Formula; Space group; Theory; Remark; Energy relative to the composition-weighted average of ZrN and NbN in their Fm-3m forms [meV per atom]
Zr3NbN4; Pm-3m; PBEsol; doubtful: it includes the strain energy of another functional's geometry; 8.131